Computed values

[r²SCAN] Σ3 (55-1)/(117) asymmetric tilt boundary with a [1-10] tilt axis in diamond-structured Ge (remark: not checked against measurements): work of cohesion of the perfect crystal across the grain-boundary planes = 2.64 J/m²
[r²SCAN] Σ5 (001) twist grain boundary in CsCl-type RuAl (remark: not checked against measurements): work of cohesion of the perfect crystal across the grain-boundary planes = 5.59 J/m²
[r²SCAN] Σ73 (11 -3 4)[11-2] symmetric tilt grain boundary in bcc Ta (remark: not checked against measurements): work of cohesion of the perfect crystal across the grain-boundary planes = 5.81 J/m²
[r²SCAN] (21-33)-twin boundary in A3-structured Ti (remark: not checked against measurements): work of cohesion of the perfect crystal across the grain-boundary planes = 4.20 J/m²
[r²SCAN] Σ17[1-10](334) symmetric tilt GB in BCC Fe (remark: not checked against measurements): work of cohesion of the perfect crystal across the grain-boundary planes = 5.39 J/m²
[r²SCAN] (323) twin boundary in β-tin (remark: not checked against measurements): work of cohesion of the perfect crystal across the grain-boundary planes = 1.01 J/m²
[r²SCAN] Σ3 (55-7)/(-1-13) asymmetric tilt boundary with a [1-10] tilt axis in diamond-structured C (remark: not checked against measurements): work of cohesion of the perfect crystal across the grain-boundary planes = 11.70 J/m²
[r²SCAN] Σ15 (5-12)[11-2] symmetric tilt grain boundary in diamond-cubic Si (remark: not checked against measurements): work of cohesion of the perfect crystal across the grain-boundary planes = 3.20 J/m²